Computed values

crystal	system	functional	remark	ground-state partial charge on Cl from Bader analysis [e]	final-state Bader charge of Cl, including the core-hole charge [e]	gain in QTAIM electron population of the adsorbate due to the core hole (exaggerates the charge transfer)	max–min spread in initial-state Cl 2p3/2 chemical shifts among like atoms [eV]
pristine NiSi(010) in the Pnma setting with b as the smallest lattice parameter	Cl atom (bonded to Si, and to Ni of the surface; one of 2 alike) of intact adsorbed SiMeCl3, areal coverage of 0.89 per square nanometer	r²SCAN on r²SCAN+rVV10 geometries	the thin slab distorts; the surface is metastable, as it has a lower form; at best metastable, as a reacted form is lower	-0.67	-0.06	0.54	0.08